We ran MACE-MPA-0 (machine-learned potential) on CuAl$_{6}$ (C2/m) and found that its volume is 15.7 Å³ per atom.